Computed values

Q: What does DFT (LDA) give for zinc tantalum oxide (Zn4Ta2O9) (space group #165) (-1.5% biaxial strain in the (0001) plane, other dimensions held)?
A: The hole mass (harmonic mean over directions) is 1.445 m_e, the energy relative to the unstrained cell is 7.861 meV/atom and the mean in-plane stress, positive in tension is -7.679 GPa.